Calculated properties

With r²SCAN+rVV10//rev-vdW-DF2, we obtain for the splitting of surface-bound N2O into surface-bound NO and N on the iridium (111) surface already carrying 1.9 cyclopentadienyl ligands per square nanometer (in-plane cell area 1.61 nm²) (remark: not checked against measurements; the layer rearranges into a lower form than its reference; the layer has a lower arrangement that the search missed) a reaction energy for separately adsorbed reactants and products of -1.11 eV.
With optB88-vdW//rev-vdW-DF2, we obtain for loss of one I atom from adsorbed AlHI to the surface, forming AlH* and I*, on Al-terminated Ni2Al3(10-11) (remark: this method puts whole depositions too far uphill) a reaction energy for separately adsorbed reactants and products of -0.49 eV.
With rev-vdW-DF2, we obtain for the elementary step AlHF2* → AlHF* + F* at the Al/Ru-terminated (110) surface of RuAl (remark: this method puts whole depositions too far uphill) a reaction energy for separately adsorbed reactants and products of 0.51 eV.
With rev-vdW-DF2//r²SCAN+rVV10, we obtain for the etch step F2(g) → 2 F (each on 1 Si) (F2 breaking its F-F bond) on bare Si(111), with adatoms and rest atoms (2×2) (1.54 nm² cell) (remark: not checked against measurements) a reaction energy from the separated reactants to the product of -9.06 eV.
With r²SCAN+rVV10//rev-vdW-DF2, we obtain for the reaction Cu(hfac)(vtms)* → Cu(hfac)* + vtms* on Al/Cu-terminated η2-CuAl(001) (axes b < c < a) (hfac: hexafluoroacetylacetonate, vtms: vinyltrimethylsilane, SiC5H12) (remark: this method puts whole depositions too far uphill) a reaction energy for separately adsorbed reactants and products of -0.49 eV.
Calculations on the reaction SiHC(CH3)(NCH3)2* → SiC(CH3)(NCH3)2* + H* on Ni/Si-terminated NiSi(010) (axes b < a < c) with r²SCAN+rVV10//rev-vdW-DF2 (remark: not checked against measurements; the surface itself rearranges; a pose that displaces a surface atom is lower) yield a reaction energy for separately adsorbed reactants and products of -0.15 eV.
Calculations on the reaction HfCp2Cl2* → HfCpCl2* + (Cp)* on Hf/N-terminated HfN(100) with r²SCAN+rVV10//rev-vdW-DF2 (remark: this method puts whole depositions too far uphill) yield a reaction energy for separately adsorbed reactants and products of -1.63 eV.
Calculations on SiCl2* scission to SiCl* + Cl* on Si-terminated Mo3Si (110) precovered by 4.4 Cl nm⁻² (in-plane cell area 1.35 nm²) with r²SCAN+rVV10//rev-vdW-DF2 (remark: not checked against measurements) yield a reaction energy for separately adsorbed reactants and products of -0.11 eV.
Calculations on acetylacetonate release Rh(C2H4)(acac)* → Rh(C2H4)* + acac* on rhodium (100) (acac: acetylacetonate) with optB88-vdW//rev-vdW-DF2 (remark: this method puts whole depositions too far uphill) yield a reaction energy for separately adsorbed reactants and products of 0.16 eV.
With optB88-vdW//rev-vdW-DF2, we obtain for the reaction dmap* → CH3N(CH3)CH2C(CH3)O* + H* on Al/Ni-terminated NiAl(110) precovered with 6.4 O per nm² (0.94 nm² cell, dmap: 1-dimethylamino-2-propoxide) (remark: not checked against measurements; the surface itself rearranges; the layer rearranges into a higher form than its reference, and a lower one may exist; the search may have missed a lower arrangement of the layer) a reaction energy for separately adsorbed reactants and products of 0.80 eV.
With RPBE//rev-vdW-DF2, we obtain for the step cyclo[C(CH3)N(CH3)SiN(CH3)]* → SiN(C(CH3)(NCH3))(CH3)* on the Ni(111) slab (remark: not checked against measurements) a reaction energy for separately adsorbed reactants and products of -0.95 eV.
Calculations on the reaction AsH2* + H* → AsH* + H2(g) (elimination from an adsorbed fragment; the group's H leaves with the other site's H) at two bonded surface atoms (Ga-AsH2 and Sb-H) on otherwise uncovered (110) surface of GaSb (A = 1.58 nm² per surface cell) with rev-vdW-DF2//r²SCAN+rVV10 (remark: not checked against measurements) yield a reaction energy to separated products at the most favourable site found of 0.10 eV.
With rev-vdW-DF2, we obtain for adsorbed Al(C2H5)3I splitting into adsorbed Al(C2H5)2I and C2H5 on θ-CuAl2(101) (Al/Cu-terminated) (remark: this method puts whole depositions too far uphill; a bond is so stretched that an adsorbate may be little more than its pieces) a reaction energy for separately adsorbed reactants and products of -0.80 eV.
With rev-vdW-DF2, we obtain for the reaction Hf(CH3O)(MeCp)(CH3)* → Hf(MeCp)(CH3)* + CH3O* on Si-terminated HfSi(210) (axes b < c < a) (remark: this method puts whole depositions too far uphill) a reaction energy for separately adsorbed reactants and products of 0.60 eV.
With HSE06-D3(BJ)//r²SCAN+rVV10, we obtain for the ligand transfer F* + HCOOH → HCOO* + HF, which hands HCOO to a top Zr atom (originally bonded to 5 F and 3 O) on fluorinated monoclinic ZrO2(-111), with 18.0 F per nm² (1.33 nm² cell) (remark: not checked against measurements; the product has a lower form; the starting site has a lower form; the surface is metastable, as it has a lower form) an overall reaction energy, separated reactants to separated products of 0.20 eV and a desorption energy (E_des) of the gas-phase product of 0.51 eV.
Calculations on loss of N(CH3)2 from adsorbed Al(N(CH3)2)Br2, giving AlBr2* + N(CH3)2* on Al-terminated D023-ZrAl3(110) with RPBE//rev-vdW-DF2 (remark: this method puts whole depositions too far uphill) yield a reaction energy for separately adsorbed reactants and products of -0.16 eV.
Calculations on the elementary step CH3CCH* → CH2CCH* + H* at the Co/Si-terminated (110) surface of CoSi2 with optB88-vdW//rev-vdW-DF2 (remark: not checked against measurements) yield a reaction energy for separately adsorbed reactants and products of 0.52 eV.
With rev-vdW-DF2//r²SCAN+rVV10, we obtain for the etch step (*P)2(*PH)GaBr → the surface without it + GaBr(g) (GaBr leaving; once the site has reacted with 1 HBr) on bare GaP(110) (1.25 nm² cell) (remark: not checked against measurements; it's only for a move to another site) a surface reaction energy before product desorption of 1.53 eV.
Calculations on the etch step F2(g) → F (on the site's neighbour Si) + F (on the site's own Si), with the surface's Si-Si (the named bond) parted (the first reaction of F2 near the Si-Si back bond of (*GeH)(*Si)2SiH) on (2×1)-reconstructed Si0.5Ge0.5(100) surface with each dimer atom terminated by one hydrogen atom (near the site: one Si that starts bonded to Si at 2.35, Si at 2.36, Si at 2.40 and Ge at 2.41 Å, 1.22 nm² cell) with HSE06-D3(BJ)//r²SCAN+rVV10 (remark: not checked against measurements; one random arrangement of the alloy) yield a reaction energy from separated reactants to product of -6.82 eV.
Calculations on the elementary step SiH3CH3* → CH3* + SiH3* over Si/Ti-terminated C54-TiSi2(131) with lattice axes ordered a < b < c with r²SCAN+rVV10//rev-vdW-DF2 (remark: not checked against measurements) yield a reaction energy for separately adsorbed reactants and products of -0.50 eV.
With r²SCAN on r²SCAN+rVV10 geometries, we obtain for the reaction Si-CH3 + CH3OH → Si-OCH3 + CH4 of one molecule with one Si-CH3 bond in organosilicate glass (SiCOH) with one methyl group to each Si (modelled as Si22C22O33H66) (at one 1.85 Å bond picked for a low transition state, with the attacked Si bonded to 2 O and 2 C, and the leaving C to 3 H and 1 Si at angles of 111°, 111° and 112° to the bond) (remark: the same calculation in r2SCAN+rVV10 missed its lab check on reaction energies; the glass is a bond-switching model) a reaction energy (relative to the gas-phase molecule and pristine glass, by-product in the gas phase, negative if exothermic) of -1.23 eV.
Calculations on the reaction Si3H8* → SiH3SiH2* + SiH3* on Si-terminated TaSi2(10-12) precovered with 6.5 I per nm² (1.53 nm² cell) with optB88-vdW//rev-vdW-DF2 (remark: not checked against measurements; the surface itself rearranges; an adsorbed state may be short-lived; it may split as it lands; the layer rearranges into a higher form than its reference, and a lower one may exist; the search may have missed a lower arrangement of the layer) yield a reaction energy for separately adsorbed reactants and products of 1.84 eV.
With r²SCAN+rVV10//rev-vdW-DF2, we obtain for the reaction N2H4* → 2 NH2* on Ru(0001) precovered with 2.0 tmm per nm² (1.02 nm² cell, tmm: trimethylenemethane) (remark: not checked against measurements) a reaction energy for separately adsorbed reactants and products of -1.96 eV.
Calculations on the reaction Zn-O-H* + SiH(NMe2)3 → Zn-O-SiH(NMe2)2* + HNMe2 (next cycle's ligand exchange; following O-H* + ZnMe2 → O-ZnMe* + CH4 and then O-ZnMe* + H2O → O-Zn(OH)* + CH4; the grafted Zn is bonded to one O and one OH of the surface) on α-cristobalite SiO2(101) with 4.9 single silanols per nm² (1.63 nm² cell) with r²SCAN+rVV10 (remark: not checked against measurements; the reference surface relaxed to a lower form) yield an overall reaction energy ΔE (isolated reactants → isolated products) of -0.69 eV and a reaction energy at the best site found, after byproduct desorption and relative to the separated reactants of -0.96 eV.